First-principles data

With HSE06 ΔSCF on r2SCAN+rVV10 geometries, we obtain for a surface O atom (bonded to H and Si, and to Al of the adsorbate; donating an H bond to O; 0.1 Å below the adsorbate-free surface's top heavy atom) beside the adsorbed product of the step O-AlMe2* + N2H4 → O-AlMe(NHNH2)* + CH4 (earlier: AlMe3 monomer binds at O-H and loses Me as CH4) on α-cristobalite SiO2(101) with 4.9 single silanols per nm² (coverage 0.61 per nm²) (remark: its lab check passed, but had no case like this; the product may have lower forms) an O 1s core-level binding energy (CLBE, from the surface's pre-adsorption vacuum level, aligned to one measured peak) of 539.41 eV and an O 1s binding energy shift relative to the substrate peak of 1.45 eV.